Calculated properties

According to rMS-RPBEl, Ga<sub>3</sub>SbTe<sub>2</sub> (space group P-3m1, No. 164) has an electronic DOS in a window of about ±0.2 eV centered on the Fermi energy of 0.365 states/eV per atom.